Mo8Ru (I4/mmm)
functional: PET-OMAD-S (machine-learned potential)
remark: without LO-TO splitting
top zone-centre optical mode: 245 1/cm

Nb5W4Mo intermetallic (P4/mmm), (110) surface plane, t_film = 4.5 Å
functional: r2SCAN
surface energy per unit area: 2.9 J m⁻²

tungsten titanium molybdenum selenide WTiMo2Se8 (Pmm2), neutral Mo-site vacancy (V_Mo) (site 2 of 2), supercell size: 24 atoms
functional: r²SCAN+rVV10
N(E) within ~0.4 eV of E_F: 0.439 states/eV per atom

Ca3ZrPd4 intermetallic (P4/mmm), (110) surface plane, t_film = 9.6 Å
functional: PBEsol
E_vac − E_F: 3.2 eV

hafnium copper silicide Hf3Cu4Si4 (C2/m), substitutional In impurity at the Si site (In_Si) (3-fold site), substitution level 1/12
functional: HSE06
N(E) within ~0.4 eV of E_F: 0.298 states/eV per atom

FeCu2Al4 (R-3m)
functional: PBEsol
calculated bandgap energy: 0.0 eV

Rb3OI (P63/mmc), (11-20) surface, 7.7 Å film
functional: PBEsol
calculated minimum direct energy gap: 1.110 eV

BaPd2Ga (R-3m), (10-10) surface, 7.6 Å film
functional: SOGGA
remark: doubtful: it includes the strain energy of another functional's geometry
surface energy per unit area: 1.2 J m⁻²

Ba2Pt3AgSn4 (P-4m2), neutral Pt vacancy (5-fold site), 30-atom cell
functional: r2SCAN
mean radial displacement of the defect's first coordination shell (positive outward): 0.057 Å
maximum host-atom displacement: 0.363 Å

barium strontium manganese oxide BaSrMn2O5 (P4/mmm), substitutional Zn impurity at the Mn site (Zn_Mn), substitution level 1/8
functional: N12
remark: not the ground state; doubtful: it includes the strain energy of another functional's geometry
ΔE_sub: 0.1 eV

CSi7 (C2/m)
functional: r2SCAN
density ρ: 2.330 g/cm^3
mean nearest-neighbor separation: 2.166 Å
mean bond length at the C site for 6-fold coordination: 2.173 Å

WRuCu2Al6 (C2), Fe substituting for Cu (14-fold site), 1 in 6
functional: PBEsol
N(E) within ~0.4 eV of E_F: 0.532 states/eV per atom